{"formula": "In6Al6SbAs11", "sg": "P2221", "xc": "r²SCAN+rVV10", "formation energy [eV per atom]": -0.45}
{"formula": "Ni5Sr2KGe5", "sg": "P4/nmm", "xc": "DFT-PBEsol", "net magnetic moment [μB per atom]": 0.00}
{"formula": "MoO2", "sg": "I41/a", "xc": "DFT-r2SCAN", "net magnetic moment [μB per atom]": 0.00}
{"formula": "C15 Zn2Hf (111) surface", "sg": "Fd-3m", "case": "slab: large", "xc": "the study of adsorption in BEEF-vdW (on RPBE's structures)", "spread of the adsorption energy of Cl over BEEF-vdW's ensemble [eV]": 0.18, "spread of the adsorption energy of OH over BEEF-vdW's ensemble [eV]": 0.21, "spread of the adsorption energy of Cl less that of OH over BEEF-vdW's ensemble [eV]": 0.06}
{"formula": "Ni2GeAs", "sg": "P-6m2", "xc": "DFT-r2SCAN", "bulk modulus [GPa]": 154}
{"formula": "BiOS", "sg": "I4/mmm", "xc": "DD-r²SCANH with spin-orbit coupling", "calculated band gap [eV]": 1.02}
{"formula": "Zr3Ge2C2", "sg": "R-3m", "xc": "DFT-r2SCAN", "net magnetic moment [μB per atom]": 0.00}
{"formula": "Cu31LaO48", "sg": "R3", "xc": "r²SCAN+U", "net magnetic moment [μB per atom]": 0.03}
{"formula": "Nb6Li5KO12", "sg": "P63/mmc", "xc": "DFT-r2SCAN", "shear modulus [GPa]": 107, "Young's modulus [GPa]": 264}
{"formula": "Ba5Ge3 (112) surface", "sg": "P4/ncc", "xc": "DFT-r2SCAN", "surface energy [J/m²]": 0.46}
{"formula": "Zr4C2O", "sg": "C2/m", "xc": "DFT-r2SCAN", "volume [Å³ per atom]": 14.5}
{"formula": "Ti3O5", "sg": "C2/m", "xc": "r²SCAN+U", "density [g/cm³]": 4.13, "energy above competing phases [meV/atom]": 32, "experiment": "density = 4.24 g/cm³ (monoclinic, X-ray density)"}